Task: estimate the r²SCAN result for the point defect La<sub>Sc</sub> in TiSc<sub>4</sub>N<sub>4</sub> (I4/m) (1 out of 16).
Answer: lattice parameter a 7.069 Å, length of lattice vector c 4.573 Å, average distance from the dopant site to its 5 nearest neighbors 2.439 Å and volume change per atom 3.190 %

Task: estimate the r²SCAN result for the point defect Au<sub>Co</sub> in Al<sub>4</sub>Ni<sub>3</sub>Co (P4/mmm) (1 out of 8).
Answer: lattice parameter a 5.726 Å, length of lattice vector c 2.892 Å, average distance from the dopant site to its 8 nearest neighbors 2.585 Å and volume change per atom 1.251 %